Simulation summary

We ran r2SCAN on Ag2CdGeSeTe3 (Cm) and found that its minimum first-shell coordination distance d_min of Se is 2.410 Å and its maximum first-shell bond length around selenium is 2.733 Å.

We ran r2SCAN on In4Al3As2Bi5 (R3m) (same cell size and shape as In4Al3As2Sb5) and found that its mean nearest-neighbour (NN) spacing is 2.663 Å and its mean bond length between the Bi site and its 4 nearest neighbours is 2.762 Å.

We ran PBEsol on Li2MgGeTe4 (I-4) and found that its elastic stiffness c13 is 23.80 GPa, its elastic stiffness c33 is 33.84 GPa, its elastic stiffness c44 is 13.00 GPa, its ν (Hill average) is 0.349, its longitudinal sound speed in the polycrystalline material is 3.017 km/s and its polycrystalline shear wave velocity is 1.452 km/s.

We ran r2SCAN on Be2Mg2Se3Te (R3m) (uniaxial [1-100] strain of -2%) and found that its energy relative to the unstrained structure is 1.960 meV per atom and its uniaxial stress (+ tensile, − compressive) is -1.368 GPa.